Calculated properties

r2SCAN-D4/SMD//B3LYP-D4 predicts that the aqueous cleavage of the Si-O bond of Si(OH)2F-OH by H2F3⁻ (3 further explicit waters, etchant at 1 mol/L, associative path) (remark: this method missed its lab check) has a Gibbs energy barrier at 25 °C (largest rise from the reactants or any minimum reached first) of 35.2 kJ/mol and a log10 of the Eyring rate per bond in s⁻¹ (25 °C, 1 mol/L of etchant) of 6.6.
ωB97M-V/SMD//B3LYP-D4 gives the aqueous cleavage of the Ga-O bond of Ga(OH)2(H2O)-OZn(OH)(H2O)2 (a cluster model of an oxide of In, Ga, Zn or Sn, such as IGZO or ITO) by HF with H3O⁺ (extra explicit H2O: 3, etchant: 1 mol/L, preassociated, pathway: metal binds incoming ligand first) (remark: this method missed its lab check; a structure keeps a stray imaginary mode; includes the metal's uptake of water; the metal may hold too few waters; forms with a further bridge, which can be much lower, were left out) an electronic energy of the product complex relative to the separated reactants of -176.6 kJ/mol.
RPBE on rescaled r2SCAN geometries predicts that O bound to the C vacancy in cubic VC [Fm-3m] (remark: not checked against measurements; run without spin, though r2SCAN would give the crystal moments) has a log10 of the vacancies per host atom needed to trap half of the O (100 °C) of -34.0, a log10 of the vacancies per host atom needed to trap half of the O (400 °C) of -18.6 and a log10 of the vacancies per host atom needed to trap half of the O (800 °C) of -11.4.
r2SCAN+rVV10 predicts that GaMe3 adsorbed on GaN(0001), with three Cl for every four top Ga atoms (molecularly adsorbed at 0.95 per nm²) (remark: partly dissociated, with a bond stretched by over 18%; the slab has an unscreened polarization field; at best metastable, as a reacted form is lower in r2SCAN+rVV10; a bond of the surface opens) has a shortest bond from adsorbate Ga to surface Cl of 2.45 Å, a shortest bond from adsorbate C to surface Ga of 1.99 Å and a largest change in Ga-C bond length on adsorption of 0.423 Å.
r2SCAN on r2SCAN+rVV10 geometries predicts that a surface Al atom (bonded to 3 N, and to O of the adsorbate; level with the adsorbate-free surface's top heavy atom; Al-N 1.87 to 1.90 Å, Al-adsorbate O 1.88 Å; one of 3 alike) beside intact adsorbed Mo(CO)6 on bare AlN(10-10) (coverage 1.08 per nm²) (remark: a bond of the surface opens) has a Bader charge of Al (ground state) of 2.43 e, a Bader charge of Al (with the core hole, counting its charge) of 2.71 e and a range of the initial-state Al 2p3/2 shifts over the like atoms (highest less lowest) of 0.63 eV.
HSE06 on r2SCAN geometries gives an O atom (bonded to 2 In and 2 Ga at 1.90 to 2.28 Å) in amorphous In-Ga oxide (In:Ga = 2:1) (defect-free, quenched sample 8) (remark: such values missed their lab check; a learned potential made the glass) a quadrupole coupling C_Q of ¹⁷O of -3.74 MHz.
LAK with a full core hole on r2SCAN geometries predicts that an O atom (neighbours Zn at 1.90 Å (which has 3 O), Zn at 1.94 Å (4 O), Zn at 1.98 Å (4 O), Zn at 2.03 Å (4 O); 3.02 Å from the defect) at an O vacancy (charge 0; the missing O was bonded to 1 In and 3 Zn; nearest metals In at 2.1 Å, Zn at 2.2 Å, Zn at 2.5 Å, Zn at 2.7 Å and Zn at 3.1 Å) in amorphous ternary oxide containing indium and zinc in a mole ratio of 1 to 5 (remark: such values missed their lab check; a learned potential made the glass; it may ionize in a larger cell) has a shift of the onset of the O K-edge absorption (relative to the same atom without the defect) of -0.05 eV and a shift of the centroid of the O K-edge absorption (relative to the same atom without the defect) of 0.16 eV.
DFT (r2SCAN) predicts that SrTiO3 in the cubic Pm-3m structure with 4.17% of the O atoms replaced by Cl (2.1×10²¹ cm⁻³) (periodic neutral impurities, r2SCAN lattice of the undoped host, spin-orbit coupling neglected) (remark: not checked against measurements; forms that distort the whole host were lower) has a dopant scattering potential for electrons (rms matrix element times cell volume, between states 0.80 Å⁻¹ apart and 0.09 eV from the band edge) of 33 eV Å³.
ωB97M-V/SMD//B3LYP-D4 with no outer waters predicts that aqueous [Sn(C2H4NO2)2(OH)2] (distorted octahedral, singlet, ligand bound by 2 amine N and 2 carboxyl O; ligand, in any protonation state: glycinate) has a HOMO energy of -10.387 eV, a LUMO energy (may be a diffuse state) of 0.417 eV, a continuum solvation energy of -185.4 kJ/mol and a dipole moment of 8.72 D.
TASK on r2SCAN+rVV10 geometries predicts that O-doped 2H-MoS2 (P63/mmc, 6.25% of S sites substituted, 2.3×10²¹ cm⁻³) (bulk layered structure, periodically repeated neutral impurities, r2SCAN+rVV10 lattice of the pure host, spin-orbit coupling not included) (remark: not checked against measurements) has a shift on doping of the lowest level into which the conduction band edge splits of 0.038 eV, a spectral weight of the lowest level into which the conduction band edge splits of 68 %, a shift on doping of the second-lowest level into which the conduction band edge splits of 0.187 eV and a spectral weight of the second-lowest level into which the conduction band edge splits of 25 %.
r2SCAN+rVV10 gives Si(110), with one H on each top Si atom, after replacing 4.8 H per nm² by I (1.25 nm² cell) (remark: this method missed its lab check on level shifts) a highest occupied level of the slab's upper half (relative to vacuum) of -5.19 eV and a lowest unoccupied level of the slab's upper half (relative to vacuum) of -4.15 eV.
DFT (r2SCAN) gives an extra B atom in amorphous Ti37Al27C36 (mean over cells) (remark: not checked against measurements; a most stable site has a host atom moved to another place, and a lower one may have been missed; a learned potential made the glass) a zero-point correction to the activation energy of diffusion of -0.04 eV.
rev-vdW-DF2 predicts that solid Ni(C9H21Si2)2 (C9H21Si2 has SMILES C[Si](C)(C)C=C[CH-][Si](C)(C)C) (molecular crystal, space group P-1) (remark: this method missed its lab check on differences between like compounds) has a change in zero-point energy on sublimation of -2.1 kJ/mol.
hybrid DFT (HSE06) gives a Fe-for-Hf substitution (FeHf) in hafnon (HfSiO4) (charge +1, spin 7/2, about C1 symmetry, nucleus: O with 1 Si at 1.66 Å and 1 Hf at 2.13 Å, 2.82 Å from the atom with the most spin) an isotropic ¹⁷O hyperfine coupling a of -7.07 MHz, an axial ¹⁷O hyperfine coupling b (A∥ = a + 2b) of -16.1 MHz, a quadrupole coupling eQVzz/h of ¹⁷O of -11.7 MHz, a field-gradient asymmetry η of 0.69, a net spin on the atom (in its Voronoi cell) of 0.704 electrons and a net s spin on the atom (in its PAW sphere) of 0.011 electrons.
RPBE//r2SCAN+rVV10 predicts that the reaction Co* + 2 Cl* + NH3(g) → CoCl2(NH3)(g) at the added Co atom (originally bonded to 4 Cl) on CoCl2(10-14) with one added CoCl2 unit (1.49 nm² cell) (remark: not checked against measurements; its electronic state is in doubt) has an overall reaction energy per atom removed of -0.56 eV.
LAK on r2SCAN geometries gives an O atom (bonded to 1 In and 2 Ga; 3.13 Å from the defect) at an O vacancy (charge +2; the missing O was bonded to 3 In and 1 Ga; nearest metals Ga at 2.3 Å, In at 2.3 Å, In at 2.4 Å, In at 2.7 Å and Ga at 2.9 Å) in amorphous ternary oxide containing indium and gallium in a mole ratio of 1 to 2 (remark: such values missed their lab check; a learned potential made the glass) a quadrupole coupling C_Q of ¹⁷O of -2.95 MHz.
hybrid DFT (HSE06) gives a complex of a Cu-for-Zn substitution and a S-for-O substitution (CuZn–SO) in ZnO (charge 0, spin 1/2, about Cs symmetry, nucleus: O with 1 Cu at 1.91 Å and 3 Zn at 1.96 to 1.98 Å, 1.91 Å from the atom with the most spin, mean of 2 alike) a net p spin on the atom (in its PAW sphere) of 0.056 electrons.
rev-vdW-DF2 predicts that Re_2 supported on single-layer h-BN (unreacted with the surface) (remark: the same calculation in r2SCAN+rVV10 missed its lab check; the flat form may be barely stable, or a saddle) has an energy of the heaped or upright form less the flat-lying form of -0.32 eV.
r2SCAN+rVV10 predicts that the etch step (*Ge)2(*GeF)GeF + HCl(g) → (*Ge)2GeClF + *GeHF (HCl breaking the Ge-Ge dimer bond) on Ge(100)(2×1) with two F atoms per dimer (one on each Ge) (cell area 1.28 nm²) has a length of the new Ge-Cl bond in the product of 2.15 Å and a length of the new Ge-H bond in the product of 1.52 Å.
PBEsol on r2SCAN geometries gives a Re-for-Mo substitution (ReMo) in cubic Mo3Al [Pm-3n] (remark: not checked against measurements) a solution energy (against bulk Re and bulk Mo) of 0.10 eV.
RPBE//rev-vdW-DF2 gives the reaction SiCl3N(CH3)2* → SiCl2N(CH3)2* + Cl* on Mo/Si-terminated tetragonal MoSi2(110) (remark: not checked against measurements) a reaction energy (each species adsorbed separately) of -0.94 eV.
DFT (r2SCAN) predicts that a complex of a S-for-As substitution and a missing Ga atom (SAs–VGa) in CuAu-type InGaAs2 (In and Ga in alternate (001) planes (the real alloy is mostly random), charge -2, atom: S with 1 Ga at 2.35 Å and 2 In at 2.56 Å, part of the defect) has a Bader charge of S (ground state) of -0.84 e.
rev-vdW-DF2 gives the reaction Pt(CH3)(Cp)* → Pt(Cp)* + CH3* on Pt(111) (remark: this method puts whole depositions too far uphill; an adsorbate's ring lies on the surface, and has nearly left its metal) a reaction energy (each species adsorbed separately) of 0.00 eV.
HSE06 on r2SCAN geometries gives an O atom (neighbours Ga at 1.80 Å (which has 4 O), In at 2.13 Å (5 O), In at 2.20 Å (5 O); 2.74 Å from the defect) at an O vacancy (charge 0; the missing O was bonded to 2 In and 2 Ga; nearest metals Ga at 1.8 Å, In at 1.9 Å, Ga at 2.4 Å, In at 2.6 Å and Ga at 3.4 Å) in amorphous InGaZnO4 of low density (5.53 g/cm³) (remark: such values missed their lab check; a learned potential made the glass; the sign means little, as η is near 1) a quadrupole coupling C_Q of ¹⁷O of 5.75 MHz and a field-gradient asymmetry η of 0.86.